Simulation summary

Crystal; Space group; System; Functional; Remark; Result
CuSiO3; Pmma; -1% biaxial strain in the (001) plane; r2SCAN+D3(BJ); not the ground state; net moment 0.20 μB/atom
Ga3AlNSb2As; Pm; -; DFT-HSE06; -; "density of states within about 0.4 eV of the Fermi level 0.072 states/eV per atom; energy of mixing from Ga3AlNAs3 and Ga3AlNSb3 in the Pm structure -6.617 meV/atom"
MgAg2SbS4; I-42m; -; PET-OMat-S (machine-learned potential); -; volume 25.0 Å³/atom
AgAlSiSe4; I-4; +2% axial strain in the [001] direction; PBEsol+D3(BJ); -; theoretical smallest direct gap 2.075 eV